{"compound": "NbBr5 + SiCl2 → Nb(SiBrCl2)Br4 (insertion, gas phase)", "method": "ωB97X-D3(BJ)", "charge on the niobium centre in the product by Hirshfeld partitioning [e]": 0.50, "charge on the silicon centre in the product by Hirshfeld partitioning [e]": 0.17}